intermediate in the aqueous cleavage of the Sn-O bond of Sn(OH)3-OSn(OH)2CH3 (a cluster model of a tin-oxo resist) by HF2⁻, 3 further explicit waters, etchant at 1 mol/L, a path on which the metal first binds the new group; at this point: with the bond whole and a new group other than water on the metal by B3LYP-D4/C-PCM → Sn-O distance (bond to the leaving group) 2.187 Å, Sn-F distance (new bond) 2.026 Å, angle between the new bond and the bond to the leaving group 175 degrees